DFT results

CsMg₄Sb₃ (P4/mmm) / rSCAN / E_form -0.63 eV atom⁻¹
CaCuMnGe₂ (I4̄m2) / hybrid DFT (HSE06) / E_form -0.41 eV atom⁻¹